{"compound": "surface reaction CHNH₂(ad) → NH₂(ad) + CH(ad) on Si-terminated MoSi₂(101̄1) (hexagonal phase)", "method": "harmonic transition-state theory on optB88-vdW//rev-vdW-DF2", "remark": "the same calculation in rev-vdW-DF2 missed its lab check on barriers", "200 °C forward rate constant, log10(k/s⁻¹)": 7.4, "300 °C forward rate constant, log10(k/s⁻¹)": 8.4, "400 °C forward rate constant, log10(k/s⁻¹)": 9.2, "300 °C reverse rate constant per site at unit coverages, log10(k/s⁻¹)": -2.1}
{"compound": "reaction Ru(C6H6)(chd)* → Ru(chd)* + C6H6* on Ru(0001) precovered with 7.5 O per nm²", "system": "1.59 nm² cell, chd: 1,3-cyclohexadiene", "method": "harmonic transition-state theory on RPBE//rev-vdW-DF2", "remark": "DFT didn't follow the whole path; the saddle is mainly another motion than the bond's breaking; may be too fast, as any rise to the separated fragments isn't counted; the reactant is unbound in this method, so this means little", "200 °C forward rate constant, log10(k/s⁻¹)": -0.2, "300 °C forward rate constant, log10(k/s⁻¹)": 2.0, "400 °C forward rate constant, log10(k/s⁻¹)": 3.6}
{"compound": "the reaction SiHF3* → SiF3* + H* on Mo(111)", "method": "harmonic transition-state theory on RPBE//rev-vdW-DF2", "remark": "it probably has a faster way to split; no saddle was found on the path; the reactant is unbound in this method, so this means little", "200 °C forward rate constant, log10(k/s⁻¹)": 13.0, "300 °C forward rate constant, log10(k/s⁻¹)": 13.1, "400 °C forward rate constant, log10(k/s⁻¹)": 13.1}
{"compound": "RhCl(PF₃)₂(ads) → RhCl(PF₃)(ads) + PF₃(ads) on Si-covered Rh(111), initial Si coverage 10.2 atoms nm⁻²", "system": "1.57 nm² surface supercell", "method": "harmonic transition-state theory on optB88-vdW//rev-vdW-DF2", "remark": "the same calculation in rev-vdW-DF2 missed its lab check on clean surfaces' barriers; an adsorbed state may be short-lived; it may split as it lands; the surface itself rearranges; only an estimate, as no saddle converged; may be too fast, as any rise to the separated fragments isn't counted", "200 °C forward rate constant, log10(k/s⁻¹)": 6.6, "300 °C forward rate constant, log10(k/s⁻¹)": 7.5, "400 °C forward rate constant, log10(k/s⁻¹)": 8.2}
{"compound": "splitting of CF₃C(O)CCO* into co-products CC(CF₃)O* and CO* on the (211) face of iridium", "method": "harmonic transition-state theory on rev-vdW-DF2", "remark": "this method missed its lab check on barriers", "200 °C forward rate constant, log10(k/s⁻¹)": 6.9, "300 °C forward rate constant, log10(k/s⁻¹)": 8.1, "400 °C forward rate constant, log10(k/s⁻¹)": 9.0, "300 °C reverse rate constant per site at unit coverages, log10(k/s⁻¹)": -4.3}
{"compound": "surface reaction Mo(N(CH₃)₂)(NH)(ads) → Mo(NH)(ads) + N(CH₃)₂(ads) on Mo/N-terminated β-Mo₂N(001)", "method": "harmonic transition-state theory on RPBE//rev-vdW-DF2", "200 °C forward rate constant, log10(k/s⁻¹)": -6.5, "300 °C forward rate constant, log10(k/s⁻¹)": -3.1, "400 °C forward rate constant, log10(k/s⁻¹)": -0.8}
{"compound": "SiH₂Cl(ads) → SiH₂(ads) + Cl(ads) on CoSi₂(110) with mixed Co/Si termination", "method": "harmonic transition-state theory on optB88-vdW//rev-vdW-DF2", "remark": "the same calculation in rev-vdW-DF2 missed its lab check on barriers", "200 °C forward rate constant, log10(k/s⁻¹)": 7.7, "300 °C forward rate constant, log10(k/s⁻¹)": 8.6, "400 °C forward rate constant, log10(k/s⁻¹)": 9.3, "300 °C reverse rate constant per site at unit coverages, log10(k/s⁻¹)": 9.6}